First-principles data

r²SCAN with spin-orbit coupling gives CH3NH3SnI3 (No. 160) a VBM spin splitting (r2SCAN) of 2 meV, a Rashba parameter at the VBM (r2SCAN) of 0.46 eV Å, a single-axis spin fraction at the valence band edge in r²SCAN of 50 %, an overall proportion of VBM spin polarization along one axis from r2SCAN of 50 % and a spin-orbit split-off energy ΔSO of the conduction band in r2SCAN of 0.451 eV. r²SCAN+rVV10 gives SrZn2As2 (No. 164) (temperature: 300, grain: 50) a maximum directional lattice thermal conductivity at 300 K from the Boltzmann transport equation with r2SCAN of 6.64 W m⁻¹ K⁻¹, a 300 K lattice thermal conductivity (LTC) in the lowest-κ direction from r2SCAN Boltzmann transport calculations of 3.71 W m⁻¹ K⁻¹, a κL anisotropy (max/min) at 300 K from the r²SCAN phonon BTE of 1.79, an average LTC at 300 K excluding isotope scattering, from r2SCAN Boltzmann transport calculations of 5.72 W m⁻¹ K⁻¹, an average phonon linewidth-to-frequency ratio at 300 K from the Boltzmann transport equation with r2SCAN of 1.9 % and a coherence fraction κC/(κP + κC) at 300 K from r2SCAN BTE calculations of 2 %.